Simulation summary

* amorphous multicomponent oxide with In, Ga and Zn cations in a mole ratio of 10:1:1, O atom (bonded to 4 In; 2.89 Å from the defect) at an O vacancy holding one H (charge -1; as H on metal; the missing O was bonded to 4 In; nearest metals In at 2.2 Å, In at 2.2 Å, In at 2.2 Å, In at 2.3 Å and In at 3.6 Å): LAK on r2SCAN geometries (remark: such values missed their lab check; a learned potential made the glass; it may ionize in a larger cell; metals trap two of the electrons, and in HSE06 such forms are almost never as stable as charge +1) electric quadrupole coupling constant C_Q of the O-17 nucleus -1.63 MHz
* amorphous multicomponent oxide with In, Ga and Zn cations in a mole ratio of 4:2:3, O atom (bonded to 1 Ga and 2 Zn at 1.89 to 1.97 Å), quenched, defect-free, sample ID 3: r²SCAN (remark: such values missed their lab check; a learned potential made the glass; the sign means little, as η is near 1) electric quadrupole coupling constant C_Q of the O-17 nucleus 3.19 MHz, quadrupolar asymmetry parameter ηQ 0.92
* amorphous InGaZnO4 of low density (5.24 g/cm³), O atom (bonded to 2 Ga and 2 Zn; 3.97 Å from the defect) at an O vacancy (charge +2; the missing O was bonded to 2 In and 2 Zn; nearest metals In at 2.0 Å, Zn at 2.2 Å, Zn at 2.3 Å, Ga at 3.4 Å and Ga at 3.8 Å): r²SCAN (remark: such values missed their lab check; a learned potential made the glass; includes a lasting rearrangement of the glass; the sign means little, as η is near 1) electric quadrupole coupling constant C_Q of the O-17 nucleus -2.71 MHz, quadrupolar asymmetry parameter ηQ 0.97
* amorphous In-Ga mixed oxide with a molar In-to-Ga ratio of 2:1, O atom (bonded to 2 In and 2 Ga; 2.44 Å from the defect) at interstitial H (charge +1; as a hydroxyl; nearest metals Ga at 2.4 Å, In at 2.4 Å, Ga at 2.6 Å, Ga at 2.6 Å and In at 2.8 Å): r²SCAN (remark: such values missed their lab check; a learned potential made the glass; includes a lasting rearrangement of the glass; the sign means little, as η is near 1) electric quadrupole coupling constant C_Q of the O-17 nucleus 1.69 MHz, quadrupolar asymmetry parameter ηQ 0.93
* amorphous In-Ga-Zn oxide (In:Ga:Zn = 2:1:1), O atom (bonded to 1 In and 2 Ga at 1.83 to 2.07 Å), defect-free, quenched sample 6: r²SCAN (remark: such values missed their lab check; a learned potential made the glass) electric quadrupole coupling constant C_Q of the O-17 nucleus 5.24 MHz, quadrupolar asymmetry parameter ηQ 0.31
* amorphous In-Ga mixed oxide with a molar In-to-Ga ratio of 1:1, O atom (bonded to 1 In and 2 Ga; 2.87 Å from the defect) at an O vacancy (charge 0; the missing O was bonded to 1 In and 3 Ga; nearest metals In at 1.5 Å, Ga at 1.6 Å, Ga at 2.7 Å, Ga at 2.7 Å and Ga at 3.1 Å): LAK on r2SCAN geometries (remark: such values missed their lab check; a learned potential made the glass; includes a lasting rearrangement of the glass) electric quadrupole coupling constant C_Q of the O-17 nucleus 4.54 MHz
* amorphous multicomponent oxide with In, Ga and Zn cations in a mole ratio of 5:1:6, O atom (bonded to 1 In, 1 Ga and 2 Zn at 1.83 to 2.24 Å), quenched, defect-free, sample ID 1: HSE06 on r2SCAN geometries (remark: such values missed their lab check; a learned potential made the glass) electric quadrupole coupling constant C_Q of the O-17 nucleus -2.10 MHz
* amorphous Ga-Zn mixed oxide with a molar Ga-to-Zn ratio of 1:1, O atom (bonded to 2 Ga and 1 Zn; 2.60 Å from the defect) at an O vacancy holding one H (charge +1; as H on metal; the missing O was bonded to 2 Ga and 2 Zn; nearest metals Ga at 1.8 Å, Zn at 2.0 Å, Ga at 2.5 Å, Zn at 2.7 Å and Zn at 2.9 Å): r²SCAN (remark: such values missed their lab check; a learned potential made the glass) electric quadrupole coupling constant C_Q of the O-17 nucleus 5.05 MHz, quadrupolar asymmetry parameter ηQ 0.29